rutile SnO2 [P42/mnm], Ni substitutional on Sn, charge +1, spin 1/2, about C2v symmetry, nucleus: Sn with 6 O at 2.02 to 2.30 Å, 2.3 Å from the atom with the most spin, mean of 2 alike by r2SCAN on HSE06 geometries -> Voronoi atomic spin population ρ -0.006 electrons
diamond cubic Si [Fd-3m], Zn on Si's site next to interstitial Cr, charge -1, spin 5/2, about C3v symmetry, nucleus: Si with 4 Si at 2.32 to 2.41 Å and 1 Cr at 2.51 Å, 2.51 Å from the atom with the most spin, mean of 3 alike by PBEsol on HSE06 geometries -> Voronoi atomic spin population ρ 0.125 electrons
monoclinic HfO2 [P21/c], F on O's site next to Nb on Hf's site, charge 0, spin 1, on the O site with 3 Hf at a mean 2.08 Å, about C1 symmetry, nucleus: F with 2 Hf at 2.12 to 2.23 Å and 1 Nb at 2.22 Å, part of the defect, 2.22 Å from the atom with the most spin by r2SCAN on HSE06 geometries -> Voronoi atomic spin population ρ 0.058 electrons
diamond-cubic Ge [Fd-3m], Ga–vacancy pair (Ga_Ge–V_Ge), at the measured lattice, charge 0, spin 1/2, about Cs symmetry, nucleus: Ge with 4 Ge at 2.45 to 2.48 Å, 5.91 Å from the atom with the most spin, mean of 2 alike by DD-PBE0 on HSE06 geometries (remark: sensitive to the k-mesh) -> Voronoi atomic spin population ρ 0.025 electrons
HfZrO4 [Pc], F-W pair (F_O–W_Hf), polar orthorhombic phase, Hf and Zr in alternate (001) planes, charge +1, spin 1, on the O site with 2 Hf and 1 Zr at a mean 2.11 Å, about C1 symmetry, nucleus: Zr with 7 O at 2.03 to 2.29 Å, 3.38 Å from the atom with the most spin by PBEsol on HSE06 geometries -> Voronoi atomic spin population ρ 0.010 electrons
4H-SiC [P63mc], S on C's site next to vanadium (V, which isn't a vacancy) on Si's site, 4H polytype, charge 0, spin 3/2, on the quasi-cubic site of C and the quasi-cubic site of Si, about Cs symmetry, nucleus: Si with 4 C at 1.83 to 1.93 Å, 2.68 Å from the atom with the most spin by PBEsol on HSE06 geometries -> Voronoi atomic spin population ρ 0.041 electrons
w-AlN, Be-H pair (Be_Al–H_i), charge -1, spin 1/2, about Cs symmetry, nucleus: Al with 4 N at 1.90 to 1.92 Å and 1 H at 2.05 Å, 2.05 Å from the atom with the most spin by PBEsol on HSE06 geometries (remark: this charge is never the stable one) -> Voronoi atomic spin population ρ 0.010 electrons
A-type La2O3, Si-H pair (Si_La–H_i), charge +1, spin 1/2, about C1 symmetry, nucleus: La with 7 O at 2.34 to 2.75 Å, 6.74 Å from the atom with the most spin by PBEsol on HSE06 geometries (remark: this charge is never the stable one; probably depends on the cell's size) -> Voronoi atomic spin population ρ 0.008 electrons
zinc-blende InP [F-43m], N on P's site next to interstitial H, charge 0, spin 1/2, about C3v symmetry, nucleus: In with 1 H at 2.32 Å and 3 P at 2.55 Å, with the most spin by PBEsol on HSE06 geometries -> Voronoi atomic spin population ρ 0.213 electrons
diamond (C), substitutional Ag, charge +2, spin 1/2, about C3v symmetry, nucleus: Ag with 12 C at 1.89 to 2.56 Å, part of the defect, 1.89 Å from the atom with the most spin by r2SCAN on HSE06 geometries -> Voronoi atomic spin population ρ 0.134 electrons
m-ZrO2, Ga-vacancy pair (Ga_Zr–V_O), charge -2, spin 1/2, on the O site with 3 Zr at a mean 2.09 Å, about C1 symmetry, nucleus: Zr with 7 O at 2.05 to 2.28 Å, 3.38 Å from the atom with the most spin by DD-PBE0 on HSE06 geometries -> Voronoi atomic spin population ρ 0.050 electrons
β-Ga2O3 [C2/m], Li-Sn pair (Li_Ga–Sn_Ga), charge 0, spin 1/2, on the Ga site with 6 O at a mean 2.00 Å and the Ga site with 6 O at a mean 2.00 Å, about C1 symmetry, nucleus: Sn with 6 O at 1.96 to 2.14 Å, part of the defect, 4.79 Å from the atom with the most spin by DD-PBE0 on HSE06 geometries -> Voronoi atomic spin population ρ 0.000 electrons
alpha-Al2O3 [R-3c], F on O's site next to F on O's site, charge -1, spin 1/2, about C1 symmetry, nucleus: F with 3 Al at 1.83 to 2.11 Å and 1 F at 2.06 Å, part of the defect, 3.01 Å from the atom with the most spin by r2SCAN on HSE06 geometries (remark: this charge is never the stable one) -> Voronoi atomic spin population ρ 0.000 electrons
wurtzite GaN [P63mc], In on Ga's site next to Mn on Ga's site, charge +2, spin 1, about C1 symmetry, nucleus: Mn with 4 N at 1.78 to 1.82 Å, part of the defect and with the most spin by r2SCAN on HSE06 geometries -> Voronoi atomic spin population ρ 1.969 electrons
tetragonal HfSiO4 [I41/amd], La-vacancy pair (La_Hf–V_O), charge +2, spin 1/2, about C1 symmetry, nucleus: Si with 4 O at 1.61 to 1.65 Å, 2.88 Å from the atom with the most spin by HSE06 (remark: the defect's images may have set the spin's place) -> Voronoi atomic spin population ρ -0.004 electrons, s-orbital spin population in the atom's PAW sphere -0.001 electrons, p contribution to the site's PAW-sphere spin magnetisation -0.003 electrons